crystal & symmetry & functional & net magnetic moment [μB per atom] \\
\hline
In(SeO4)(OH) & Cc & r²SCAN & 0.00 \\
tetragonal Ni$_2$NaP$_2$ & I4/mmm, tetragonal & PBE & 0.00 \\
monoclinic PdPS & C2/c, monoclinic & r²SCAN+rVV10 & 0.00 \\
trigonal Y$_2$LiCCl$_2$ & P$\bar{3}$m1, trigonal & r²SCAN & 0.00 \\
tetragonal Mo$_2$W$_6$VAs & P4/nmm, tetragonal & r²SCAN & 0.00 \\
tetragonal SnZr$_2$PdTe$_2$ & P$\bar{4}$m2, tetragonal & r²SCAN & 0.00 \\
tetragonal PaAsO & P4/nmm, tetragonal & r²SCAN & 0.00 \\
Zr2CCl2 & R-3m & vdW-DF3-opt2 & 0.00 \\